First-principles data

Crystal, Space group, Theory, Density of states within about 0.2 eV of the Fermi level [states/eV per atom]
LaAu5Zn, I-4m2, HSE12s+SOC, 0.331